Computed values

A (110)-oriented slab of IrV (about 8 Å thick, with Pt for the outermost Ir) was studied in DFT (PBEsol), where its density of states within about 0.2 eV of the Fermi energy equals 1.287 states/eV per atom, its spin polarization P close to the Fermi level equals 4.98 % and its largest atomic spin magnetic moment equals 0.476 μ_B.